When CaAu (space group Pnma) is calculated with r2SCAN, the unscreened plasma energy of free electrons is 4.15 eV, the least unscreened plasma energy over polarisations is 3.47 eV, the lowest plasmon is 7.96 eV, the plasmonic quality −ε1/ε2 at 633 nm is 1.1, the sunlight absorbed by an opaque piece is 37 % and the daylight through a 10 nm film is 52 %.